Compound; Symmetry; Case; Functional; Result
GaAlN2; I-42d; electrons; HSE06 with spin–orbit coupling; "Seebeck coefficient (1e+18 cm⁻³ doping, 300 K) -323 uV/K; Seebeck coefficient (1e+19 cm⁻³ doping, 300 K) -144 uV/K; Seebeck coefficient (1e+20 cm⁻³ doping, 300 K) -43 uV/K"
Ho2O2(SO4); C2/c; -; r2SCAN meta-GGA; "average phonon frequency of the Ho atoms 136 cm^-1; average phonon frequency of the S atoms 701 cm^-1; average phonon frequency of the O atoms 498 cm^-1"